Computed values

Q: What does DFT-LDA give for Co4SiGe (Pmn2_1, no. 31) (remark: doubtful: it includes the strain energy of another functional's geometry)?
A: The formation energy from the elements is -0.39 eV/atom.